crystal & space group & system & method & remark & formation energy [eV/atom] \\
\hline
GaBN$_2$ & Amm2, No. 38 & - & PET-OMat-S (machine-learned potential) & doubtful: it includes the strain energy of another functional's geometry & -0.56 \\
AlZn$_5$Sr$_6$ & Cmmm, No. 65 & - & PET-OMAD-S (machine-learned potential) & - & -0.15 \\
NiTeS & P3m1, No. 156 & 2D form, layer count 1 & r²SCAN+D3(BJ) & - & -0.13 \\
Ge$_3$S$_2$Se & P2$_1$/m, No. 11 & - & HSE06 & doubtful: it includes the strain energy of another functional's geometry & -0.19 \\